Calculated properties

Q: What does ωB97X-D3(BJ) give for gaseous ZrCl3(OSiMe3)⁺ (doublet, cation of: trichloro(trimethylsiloxo)zirconium)?
A: The shortest Zr–Cl bond length (central atom to ligand) is 2.301 Å, the longest centre–ligand distance r_max(Zr–Cl) is 2.320 Å, the Zr–O distance is 1.970 Å, the Cl-Zr-Cl bond angle (min.) is 112 °, the largest ∠Cl–Zr–Cl is 114 ° and the smallest ∠(Cl–Zr–O) is 101 °.

Q: What does DFT (r2SCAN) give for a titanium-for-nickel substitution (TiNi) in Ni₂Al₃ [P3̄m1, #164]?
A: The defect relaxation volume (180-site supercell) is 13.6 Å^3, the separation between the defect atom and its nearest Al neighbour is 2.49 Å, the off-centre displacement of the Ti defect atom from its site is 0.09 Å and the net atomic charge of the Ti defect atom from Bader analysis is 0.85 e.

Q: What does DFT (r2SCAN) give for an O atom (bonded to 1 In, 1 Ga and 2 Zn; 3.11 Å from the defect) at an O vacancy holding one H (charge -1; as H on metal; the missing O was bonded to 1 In, 1 Ga and 1 Zn; nearest metals Ga at 2.0 Å, In at 2.1 Å, Zn at 2.4 Å, In at 3.2 Å and Zn at 3.5 Å) in amorphous mixed oxide of indium, gallium and zinc in the atomic proportions 1:1:4 (remark: such values missed their lab check; a learned potential made the glass; it may ionize in a larger cell; metals trap two of the electrons, and in HSE06 such forms are almost never as stable as charge +1)?
A: The electric quadrupole coupling constant C_Q of the O-17 nucleus is 4.54 MHz and the asymmetry parameter of the nuclear quadrupole interaction is 0.35.

Task: estimate the ωB97M-V/SMD//B3LYP-D4 result for the aqueous-phase reaction of NH₃ with SiH₂(SiH₃)-SiH₃ (Si cluster model) that breaks the Si-Si bond (3 further explicit waters, etchant at 1 mol/L, direct path with no adduct) (remark: this method missed its lab check).
Answer: electronic energy of the reactant complex relative to the isolated reactants -20.5 kJ/mol, electronic energy of the first transition state relative to the separated reactants (Si-N forms and Si-Si breaks) 80.6 kJ/mol, ΔE_elec of the intermediate (bond ruptured, new substituent on the central atom) relative to infinitely separated reactants 77.7 kJ/mol, second-step (2 H transfers) transition-state electronic energy relative to the reactants at infinite separation 102.9 kJ/mol and ΔE_elec of the product complex vs. separated reactants -78.3 kJ/mol